{"formula": "the reaction SiH2I2* → SiH2I* + I* on Si-terminated C54-TiSi2(111) precovered with 4.4 CH3CH(CH3)O per nm²", "case": "1.36 nm² cell", "xc": "optB88-vdW//rev-vdW-DF2", "remark": "the same calculation in rev-vdW-DF2 missed its lab check on clean surfaces' barriers; the surface itself rearranges; the layer rearranges into a higher form than its reference, and a lower one may exist; the layer has a lower arrangement that the search missed; counts from the reactant's rearranged layer; the top may be too high, as its layer is in a higher form than the reactant's; the search may have missed a lower arrangement of the layer; getting through the layer probably has a higher barrier; no saddle, and the path may rise further", "energy at the proposed path's maximum minus that of the non-interacting adsorbed products [eV]": 0.98}